crystal, case, theory, remark, ligand-uptake reaction energy [eV]
α-AlF3(01-12) with one extra AlF3 formula unit, "reaction Al(acac)2* + F* + Hacac(g) → Al(acac)3* + HF(g) at the added Al atom (originally bonded to 5 F), 1.92 nm² supercell", rev-vdW-DF2//r²SCAN+rVV10, not checked against measurements; a state may be metastable; crowded by its periodic images, 0.05